V3Se5 [P-1] by r²SCAN+rVV10 => E_form -0.96 eV per atom
Mn2Ni3Si3 [P21/m] by r2SCAN meta-GGA => maximum atomic magnetic moment μ_max 3.32 Bohr magnetons, Fermi-level spin polarization magnitude 4 %
Nd2Tb4O8(O2) [C2/m] by r2SCAN meta-GGA => mean atomic volume 14.1 Å3/atom
Y2AgNiO5 [Immm] by r²SCAN+U => calculated band gap E_g 0.54 eV
DyZr3N2 [Imm2] by r2SCAN meta-GGA => E_form -1.30 eV per atom
Mo2CoAs3 [P-6m2] by r²SCAN+rVV10 => E_form -0.28 eV per atom
CsRbO [R-3m] by G0W0 from HSE06 => lowest direct QP gap from one-shot GW starting from HSE06 2.93 eV, excess of the smallest direct quasiparticle bandgap over the fundamental one in one-shot GW from HSE06 0.38 eV
NiIn2Te4 [R-3m] by r²SCAN+rVV10 => E_form -0.31 eV per atom
TiNiSi [P-62m], (21-31) surface by r2SCAN meta-GGA => surface energy σ 2.40 J/m2
LaNbO3 [Pnma] by r2SCAN meta-GGA => mean atomic volume 13.5 Å3/atom
Fe2GeO5 [P42/mbc] by HSE06 hybrid DFT => maximum atomic magnetic moment μ_max 3.73 Bohr magnetons, saturation magnetisation μ_0M_s 0.00 T, lowest energy among non-FM spin configurations, referenced to FM -222 meV per magnetic atom
K2RhO3 [Immm] by r2SCAN meta-GGA => volumetric mass density 3.76 g/cm³, energy relative to competing phases 71 meV per atom, cohesive energy 3.83 eV per atom, Fermi-level density of states 0.26 per eV per atom